compound  space group  case  functional  remark  result
Ba$_{2}$Cu$_{2}$NiO$_{2}$Se$_{2}$  I4/mmm  -  PBEsol  -  enthalpy of formation -1.31 eV per atom
ordered YAs$_{0.5}$Sb$_{0.5}$  P3m1  -  r2SCAN  -  volume per atom 27.7 Å^3/atom
VSn$_{2}$PtTe$_{8}$  P-3m1  -  SevenNet-0 (machine-learned potential)  doubtful: it includes the strain energy of another functional's geometry  enthalpy of formation -0.27 eV per atom
BaSr$_{2}$Hg$_{4}$  Immm  -1.5% biaxial strain in the (001) plane  PBEsol  -  volume per atom 31.1 Å^3/atom
Ru$_{3}$Co$_{2}$Ni$_{5}$  R-3m  -  MACE-MPA-0 (machine-learned potential)  -  enthalpy of formation 0.28 eV per atom
Ru$_{3}$NiAl$_{4}$  Cmmm  -  r2SCAN-L  -  volume per atom 13.0 Å^3/atom
Sr2Ag2SeTeF2  Cmm2  -  SevenNet-0 (machine-learned potential)  -  bulk modulus K 47 GPa
Pt$_{6}$Cu$_{2}$Zn  Fmmm  -  HSE12s  -  volume per atom 14.2 Å^3/atom